NbZr2Te6 in #12, ultrathin sheet, 1 layer / r2SCAN+D3(BJ) / formation energy per atom -0.74 eV atom⁻¹